Calculated properties

Task: estimate the r2SCAN result for the silicon (111) surface strained by −2.5% with hydrogen on two-thirds of its sites and iodine on the rest.
Answer: ionisation potential 4.87 eV and electron affinity energy 4.41 eV